Computed values

| formula | case | method | remark | thermodynamic charge transition level ε(+1/-1) referenced to the GaAs valence band maximum [eV] |
|---|---|---|---|---|
| arsenic vacancy near the interface between Al$_{2}$O$_{3}$ and Ga-terminated GaAs(001) | 1.7 Å into the GaAs from interface 1, the upper cation-terminated (001) face of GaAs against Al2O3, at a site bonded to 4 Ga | TASK | one site in one model; the defect moves or rebonds away from this site; includes a wider rearrangement of the stack; a lower state of another sort isn't counted; not converged with the cell's size; the same calculation in HSE06 missed its lab check | 0.80 |